DFT results

a-SiO2 with 4.1 surface OH sites per nm², etch step (*O)3SiF + HF(g) + MeOH(g) → (*O)2SiF2 + *OH + CH3OH(g) (HF breaking the Si-O back bond, with MeOH as the proton's relay), at the Si atom initially bonded to one F (1.58 Å) and three O (1.60, 1.61, 1.63 Å), 1.63 Å bond cleaved, 1.45 nm² surface cell; transition-state theory on r²SCAN+rVV10 (remark: this method missed its lab check on barriers; one patch of a glass that a learned potential made; one site of one small amorphous model; the reference surface relaxed to a lower form; the surface is metastable, as it has a lower form); log10 k (k in s⁻¹, reaction from the adsorbed state, 25 °C) 1.0; log10 k (k in s⁻¹, reaction from the adsorbed state, 250 °C) 5.6; log10 k (k in s⁻¹, reaction from the adsorbed state, 600 °C) 8.1